{"formula": "CH4 at the mono-H-terminated Si(111) surface, one H per topmost Si", "case": "coverage 0.87 per nm², intact", "xc": "r2SCAN+rVV10", "shortest nonbonded distance from adsorbate C to surface H [Å]": 3.04, "largest change in C-H bond length on adsorption [Å]": 0.001}